## Ac3RuIr2Sn3 [P-62m], element: Ir
DFT (r2SCAN) results
average Ir 4f7/2 screening shift: 0.23 eV